Calculated properties

LiNbIrAl (F-43m), (110)-oriented surface, 10.8 Å thick film / DFT-r2SCAN / surface energy: 2.3 J/m2
trilithium niobate (Li<sub>3</sub>NbO<sub>4</sub>) (Pmn2<sub>1</sub>), (010)-oriented surface, 11.2 Å thick film / DFT-PBEsol / surface energy: 0.5 J/m2
K<sub>3</sub>F<sub>2</sub>Br (Immm), (100)-oriented surface, 12.8 Å thick film / DFT-PBEsol / surface energy: 0.3 J/m2
Fe<sub>2</sub>CoAl (F-43m), (110)-oriented surface, 6.0 Å thick film / optB88-vdW (remark: doubtful: it includes the strain energy of another functional's geometry) / surface energy: 2.5 J/m2
PtPdAgB (R3m), (11-20)-oriented surface, 9.2 Å thick film / DFT-r2SCAN / surface energy: 1.4 J/m2
Rb<sub>4</sub>SSe (P4/mmm), (101)-oriented surface, 18.0 Å thick film / DFT-r2SCAN / surface energy: 0.2 J/m2
LaCu<sub>2</sub>Zn<sub>4</sub> (I4/mmm), (101)-oriented surface, 8.0 Å thick film / r2SCAN+D3(BJ)+SOC / surface energy: 1.7 J/m2
IrIn<sub>3</sub> (Pnma), (110)-oriented surface, 13.9 Å thick film / DFT-r2SCAN / surface energy: 0.9 J/m2
Zr<sub>3</sub>Ni (Cmcm), (100)-oriented surface, 8.0 Å thick film / DFT-HSE06 (remark: doubtful: it includes the strain energy of another functional's geometry) / surface energy: 1.8 J/m2
AcZnPO (P4/nmm), (100)-oriented surface, 10.2 Å thick film / PBEsol+U (remark: doubtful: it includes the strain energy of another functional's geometry) / surface energy: 0.9 J/m2
TiNb<sub>2</sub>Mo (Fm-3m), (110)-oriented surface, 9.1 Å thick film / DFT-HSE06 (remark: doubtful: it includes the strain energy of another functional's geometry) / surface energy: 2.3 J/m2
CaScNi<sub>2</sub>Al<sub>4</sub> (Amm2), (010)-oriented surface, 6.0 Å thick film / PET-OMat-S (machine-learned potential) / surface energy: 1.4 J/m2
Hf<sub>2</sub>VPt (P4/mmm), (110)-oriented surface, 4.6 Å thick film / optB86b-vdW (remark: doubtful: it includes the strain energy of another functional's geometry) / surface energy: 2.0 J/m2
V<sub>3</sub>Mn<sub>2</sub>Co (P4/mmm), (110)-oriented surface, 8.1 Å thick film / SevenNet-0 (machine-learned potential) / surface energy: 2.4 J/m2
diuranium trinitride (U<sub>2</sub>N<sub>3</sub>) (P-3m1), (0001)-oriented surface, 5.7 Å thick film / rVV10 / surface energy: 1.4 J/m2
Ca<sub>2</sub>MgO<sub>3</sub> (Immm), (001)-oriented surface, 14.6 Å thick film / r2SCAN+D4 / surface energy: 1.7 J/m2
Mg6Ga2N (Fm-3m), (111) surface, 5.0 Å film / DFT-PBEsol / surface energy: 0.7 J/m2
Ti2GeO6 (P42/mnm), (001) surface, 17.6 Å film / rigid-ion Morse (force field) / surface energy: 2.4 J/m2
Sc<sub>4</sub>TiO<sub>4</sub>Se<sub>4</sub> (C2/m), (100)-oriented surface, 13.1 Å thick film / HSEsol (remark: doubtful: it includes the strain energy of another functional's geometry) / surface energy: 1.0 J/m2
Ca<sub>6</sub>PdBi<sub>2</sub> (P-62m), (10-10)-oriented surface, 14.5 Å thick film / DFT-PBEsol / surface energy: 0.6 J/m2
ZrTiSb<sub>2</sub> (P2<sub>1</sub>), (001)-oriented surface, 11.0 Å thick film / r2SCAN+SOC / surface energy: 1.4 J/m2
MoCr (Pm-3m), (110) surface, 6.3 Å film / MS-PBEl (remark: doubtful: it includes the strain energy of another functional's geometry) / surface energy: 3.3 J/m2
palladium monotelluride (PdTe) (R3m), (11-20)-oriented surface, 16.6 Å thick film / DFT-PBEsol / surface energy: 0.6 J/m2
NaAg4Cl5 (I4/mmm), (100) surface, 3.9 Å film / PET-MAD-S 1.6+D3(BJ) (machine-learned potential) / surface energy: 0.4 J/m2